First-principles data

## GaAs (space group F-43m), ordered alloy with Sb on 1 of 8 As sites, neutral Ga8As7Sb cell of symmetry F-43m, in shear on (111) along [11-2], other stresses relaxed
RPBE results
remark: not checked against measurements; earlier instabilities weren't tested
ideal shear strength τ_max (first peak of true stress vs. strain): 4.80 GPa
engineering shear strain γm corresponding to the stress maximum: 29.8 %
Δτ_ideal/τ_ideal(pure host): -9.4 %

## silicon (Si) (space group Fd3̄m), ordered Sb-for-Si substitution (1 per 16 Si sites), neutral Si₁₅Sb supercell, space group F4̄3m, (111)[112̄] shear, all other stress components relaxed
HSE06 on r²SCAN geometries results
remark: not checked against measurements; another distortion may set in much earlier; earlier instabilities weren't tested
ideal shear strength τ_max (estimated at the strain where the r2SCAN stress peaks): 8.02 GPa